DFT results

compound & space group & system & functional & result \\
\hline
FeRu7 intermetallic & Fm-3m, No. 225 & - & PBEsol+DMFT & largest long-lived d-shell local moment in the paramagnetic state 1.039 μ_B; maximum equal-time d-shell moment 2.116 μ_B; QP mass enhancement 1.506 \\
SeSiV & P4/nmm, No. 129 & - & PBEsol+DMFT & largest long-lived d-shell local moment in the paramagnetic state 0.270 μ_B; maximum equal-time d-shell moment 1.854 μ_B; QP mass enhancement 1.296 \\
Re3FePdNi3 intermetallic & P4mm, No. 99 & - & PBEsol+DMFT & largest long-lived d-shell local moment in the paramagnetic state 2.607 μ_B; maximum equal-time d-shell moment 2.828 μ_B \\
RuNi3Cu4 & Cmm2 & - & PBEsol+DMFT & largest long-lived d-shell local moment in the paramagnetic state 0.448 μ_B; maximum equal-time d-shell moment 1.529 μ_B; QP mass enhancement 1.807 \\
Ni3Pt4Cu intermetallic & P4/mmm, No. 123 & +3% [001] uniaxial strain, lateral dimensions fixed & PBEsol+DMFT & largest long-lived d-shell local moment in the paramagnetic state 0.367 μ_B; maximum equal-time d-shell moment 1.064 μ_B; QP mass enhancement 1.583 \\
ZnPt4Ni2Pd2 intermetallic & Imm2, No. 44 & lattice parameters set to MgPt4Ni2Pd2 values & PBEsol+DMFT & largest long-lived d-shell local moment in the paramagnetic state 0.452 μ_B; maximum equal-time d-shell moment 1.051 μ_B; QP mass enhancement 1.587 \\
Ta2TiO6 & C2/m & C2/m order with 33% unlike pairs & PBEsol+DMFT & largest long-lived d-shell local moment in the paramagnetic state 0.403 μ_B; maximum equal-time d-shell moment 1.281 μ_B; QP mass enhancement 1.524 \\
Al2Co2CuHfIr2 & P-4m2, No. 115 & - & PBEsol+DMFT & largest long-lived d-shell local moment in the paramagnetic state 0.267 μ_B; maximum equal-time d-shell moment 1.425 μ_B; QP mass enhancement 1.464 \\
WCoNi6 intermetallic & Fmmm, No. 69 & - & PBEsol+DMFT & largest long-lived d-shell local moment in the paramagnetic state 0.581 μ_B; maximum equal-time d-shell moment 1.530 μ_B; QP mass enhancement 1.747 \\
MnCoSb3 (manganese cobalt antimonide) & Cmmm, No. 65 & - & PBEsol+DMFT & largest long-lived d-shell local moment in the paramagnetic state 3.535 μ_B; maximum equal-time d-shell moment 3.676 μ_B \\
CNb2Si & P6_3/mmc, No. 194 & - & PBEsol+DMFT & largest long-lived d-shell local moment in the paramagnetic state 0.000 μ_B; maximum equal-time d-shell moment 1.686 μ_B; QP mass enhancement 1.058 \\
Y3CoZn2 intermetallic & P4/mmm, No. 123 & at 3 GPa & PBEsol+DMFT & largest long-lived d-shell local moment in the paramagnetic state 0.459 μ_B; maximum equal-time d-shell moment 1.491 μ_B; QP mass enhancement 1.401 \\